DFT results

MnIr2Al4 (space group No. 71) was studied in r²SCAN, where its largest local moment equals 3.38 μB, its spontaneous magnetization equals 0.00 T, its abs(P(EF)) equals 0.00 % and its energy change from FM to the most stable non-FM ordering equals -156 meV per magnetic atom.
NaTi6O11 (space group C2/m) was studied in r²SCAN (remark: the magnetic order is undecided), where its largest local moment equals 0.27 μB, its spontaneous magnetization equals 0.09 T, its abs(P(EF)) equals 84 % and its energy change from FM to the most stable non-FM ordering equals 1.3 meV per magnetic atom.
MnCo6Ir2 (space group No. 162) was studied in r²SCAN, where its largest local moment equals 3.29 μB, its spontaneous magnetization equals 1.68 T, its abs(P(EF)) equals 67 % and its energy change from FM to the most stable non-FM ordering equals 46 meV per magnetic atom.
Within r²SCAN, TiMnIr2 (space group No. 225) is found to have a largest local moment of 3.94 μB, a spontaneous magnetization of 0.99 T, an abs(P(EF)) of 19 % and an energy change from FM to the most stable non-FM ordering of 63 meV per magnetic atom.
Within r2SCAN+U, nickel rhodite (NiRh2O4) (space group No. 74) is found to have a largest local moment of 1.63 μB, a spontaneous magnetization of 0.00 T and an energy change from FM to the most stable non-FM ordering of -5 meV per magnetic atom.
Fe21Ge4BAs3 (space group P-3m1) was studied in r²SCAN, where its largest local moment equals 2.88 μB, its spontaneous magnetization equals 1.82 T, its abs(P(EF)) equals 33 % and its energy change from FM to the most stable non-FM ordering equals 16 meV per magnetic atom.
W4Co15 (space group No. 176) was studied in r²SCAN, where its largest local moment equals 1.66 μB, its spontaneous magnetization equals 0.59 T and its abs(P(EF)) equals 33 %.
Within r2SCAN+rVV10, Zr2C (space group P-3m1) is found to have a largest local moment of 0.08 μB, a spontaneous magnetization of 0.00 T, an abs(P(EF)) of 0.00 % and an energy change from FM to the most stable non-FM ordering of -13 meV per magnetic atom.
BiNi2Re2SbO14 (space group No. 143) was studied in r2SCAN+U+rVV10, where its largest local moment equals 1.72 μB, its spontaneous magnetization equals 0.00 T and its energy change from FM to the most stable non-FM ordering equals -2.1 meV per magnetic atom.
Within r²SCAN, CeY3N4 (space group Pm-3m) (remark: the magnetic order is undecided) is found to have a largest local moment of 0.45 μB, a spontaneous magnetization of 0.00 T, an abs(P(EF)) of 0.00 % and an energy change from FM to the most stable non-FM ordering of -3 meV per magnetic atom.
Within r2SCAN+U, PdGe7V8O32 (space group No. 42) is found to have a largest local moment of 0.82 μB, a spontaneous magnetization of 0.00 T and an energy change from FM to the most stable non-FM ordering of -4 meV per magnetic atom.
Co5Ga2C (space group No. 65) was studied in r²SCAN (remark: the magnetic order is undecided), where its largest local moment equals 1.65 μB, its spontaneous magnetization equals 0.26 T, its abs(P(EF)) equals 15 % and its energy change from FM to the most stable non-FM ordering equals -17 meV per magnetic atom.
Within r²SCAN, TiCoGe (space group No. 216) (remark: the magnetic order is undecided) is found to have a largest local moment of 0.45 μB, a spontaneous magnetization of 0.26 T, an abs(P(EF)) of 89 % and an energy change from FM to the most stable non-FM ordering of 3 meV per magnetic atom.
Within r2SCAN+U, GaTi3O8 (space group No. 12) (remark: the magnetic order is undecided) is found to have a largest local moment of 0.15 μB, a spontaneous magnetization of 0.06 T, an abs(P(EF)) of 56 % and an energy change from FM to the most stable non-FM ordering of 1 meV per magnetic atom.
Within r2SCAN+U, CuNiAsO4 (space group Cmcm) is found to have a largest local moment of 1.72 μB, a spontaneous magnetization of 0.00 T and an energy change from FM to the most stable non-FM ordering of -6 meV per magnetic atom.
Sc3BiAs (space group Pnma) was studied in r²SCAN (remark: the magnetic order is undecided), where its largest local moment equals 0.16 μB, its spontaneous magnetization equals 0.07 T, its abs(P(EF)) equals 21 % and its energy change from FM to the most stable non-FM ordering equals 1 meV per magnetic atom.
Ba16PtW7O40 (space group No. 8) was studied in HSE06 (remark: the magnetic order is undecided), where its largest local moment equals 0.62 μB and its spontaneous magnetization equals 0.02 T.
TiCoSi (space group No. 216) was studied in r²SCAN, where its largest local moment equals 0.37 μB, its spontaneous magnetization equals 0.27 T, its abs(P(EF)) equals 98 % and its energy change from FM to the most stable non-FM ordering equals 15 meV per magnetic atom.
Mn2Co2RhSb2 (space group P-4m2) was studied in r²SCAN, where its largest local moment equals 3.78 μB, its spontaneous magnetization equals 0.00 T, its abs(P(EF)) equals 0.00 % and its energy change from FM to the most stable non-FM ordering equals -10 meV per magnetic atom.
PaPtSn (space group No. 216) was studied in r²SCAN (remark: the magnetic order is undecided), where its largest local moment equals 0.78 μB, its spontaneous magnetization equals 0.16 T, its abs(P(EF)) equals 94 % and its energy change from FM to the most stable non-FM ordering equals 0.0 meV per magnetic atom.
Within r2SCAN+rVV10, Ag7Hg4AlSn3TcTe8Se8 (space group P1) is found to have a largest local moment of 3.16 μB, a spontaneous magnetization of 0.00 T and an energy change from FM to the most stable non-FM ordering of -25 meV per magnetic atom.
Within r²SCAN, Na2LaNiGa2Al19O35 (space group No. 2) is found to have a largest local moment of 1.63 μB, a spontaneous magnetization of 0.00 T and an energy change from FM to the most stable non-FM ordering of -2.1 meV per magnetic atom.
BaMn3Co8Sn3As2 (space group No. 123) was studied in r²SCAN (remark: the magnetic order is undecided), where its largest local moment equals 3.43 μB, its spontaneous magnetization equals 0.00 T, its abs(P(EF)) equals 0.00 % and its energy change from FM to the most stable non-FM ordering equals -2 meV per magnetic atom.
FeHfN2 (space group No. 156) was studied in r²SCAN, where its largest local moment equals 3.25 μB, its spontaneous magnetization equals 0.98 T, its abs(P(EF)) equals 100 % and its energy change from FM to the most stable non-FM ordering equals 33 meV per magnetic atom.